Computed values

Within DFT-r2SCAN, a substitutional Ir impurity at the Zn site in zinc blende ZnS [F-43m] (remark: the spin is unsure) is found to have a local magnetic moment on the Ir atom in charge state -1, within its PAW sphere of 1.23 μB and a local magnetic moment on the Ir atom in charge state -2, within its PAW sphere of 0.65 μB.